{"compound": "reaction of Ir(hfac)(CO)2 with AlCl3 in the gas phase to give IrCl(CO)2 and Al(hfac)Cl2", "system": "hfac: hexafluoroacetylacetonate", "method": "ωB97X-D3(BJ)", "r_Ir–Cl (new bond in product 1) [Å]": 2.23, "BO_Mayer(Ir–Cl) of the new bond in product 1": 0.98, "q_Hirshfeld(Ir) in product 1 [e]": 0.11, "length of the newly formed Al–O bond in the second product [Å]": 1.83, "Mayer bond order of the new Al-O bond in the second product": 1.45, "net charge on Al in the second product from Hirshfeld population analysis [e]": 0.49}